optB88-vdW//r2SCAN+rVV10 predicts that the reaction HfCl4 → HfCl3* + Cl* at a full inhibitor layer of 1,2-ethanedithiol (bound by ethanedithiol + OH* → C2H5S2* + H2O; 3.3 per nm²), less one molecule per cell, on amorphous HfO<sub>2</sub> surface bearing 6.7 OH groups per nm² (1.19 nm² supercell) (remark: not checked against measurements; one patch of a glass that a learned potential made; the inhibitors move aside, over an unknown barrier; the top may be a constrained point on the way into the layer) has an E<sub>TS</sub> − E(separated reactants) of -0.95 eV and an inhibitor-induced shift in transition-state energy (inhibited minus uninhibited surface, each at its best site) of 1.05 eV.